VNi5 intermetallic (C2/m, monoclinic), uniaxially strained by +0.5% along [001] by r2SCAN meta-GGA => longest distance from Ni to its first shell of neighbours 2.504 Å